{"compound": "amorphous In-Ga-Zn oxide (In:Ga:Zn = 2:3:1)", "system": "Ga atom (bonded to 5 O; 3.61 Å from the defect) at an O vacancy holding one H (charge +1; as H on metal; the missing O was bonded to 2 In and 1 Ga; nearest metals Ga at 1.7 Å, In at 2.1 Å, In at 3.3 Å, In at 3.5 Å and Ga at 3.6 Å)", "method": "LAK on r2SCAN geometries", "remark": "such values missed their lab check; a learned potential made the glass", "⁷¹Ga NMR quadrupolar coupling parameter C_Q [MHz]": 21.5}
{"compound": "amorphous mixed oxide of indium, gallium and zinc in the atomic proportions 2:1:1", "system": "O atom (bonded to 3 In and 1 Zn; 2.74 Å from the defect) at an O vacancy holding two H (charge +2; as one H on metal and a hydroxyl; the missing O was bonded to 4 In; nearest metals In at 2.0 Å, In at 2.3 Å, In at 2.4 Å, In at 2.7 Å and In at 3.6 Å)", "method": "r²SCAN", "remark": "not checked against measurements; a learned potential made the glass; without the cell's charged background, about 0.2 eV higher per unit of positive charge; with the core hole its sign may differ", "O 1s binding energy shift without final-state effects, relative to the O average in the defect-free film [eV]": 0.65, "initial-state O 1s core-level binding energy shift relative to the same atom in the defect-free structure [eV]": 0.39}
{"compound": "reaction Co(CH3CH(CH3)NCHCHNC(CH3)CH3)(iPr-dad)* → Co(iPr-dad)* + CH3CH(CH3)NCHCHNC(CH3)CH3* on Al/Co-terminated CoAl(110)", "system": "iPr-dad: 1,4-diisopropyl-1,4-diazabutadiene", "method": "harmonic transition-state theory on RPBE//rev-vdW-DF2", "remark": "the barrier may be far too high, as the path may not begin at the reactant's lowest pose", "base-10 logarithm of the per-site reverse rate constant in s⁻¹ at 300 °C and unit coverages": -1.9}
{"compound": "alpha-aluminum oxide", "space_group": "R-3c", "system": "(O_i–O_i) defect complex, charge +1, spin 1/2, about C1 symmetry, nucleus: Al with 6 O at 1.77 to 2.16 Å, 2.85 Å from the atom with the most spin", "method": "HSE", "remark": "the isotropic part lacks core polarization", "smallest-magnitude principal component of A(²⁷Al) [MHz]": -3.81, "aluminum-27 A-tensor principal value ranked second by magnitude [MHz]": -6.44, "aluminum-27 A-tensor principal value with the largest magnitude [MHz]": -6.93}